gaseous AlCl2(NMe2), name: dichloro(dimethylamido)aluminium / binary-encounter-Bethe (BEB) theory on G0W0 levels//ωB97X-D3(BJ) (remark: not checked against measurements) / incident electron energy at maximum ionization cross section: 70 eV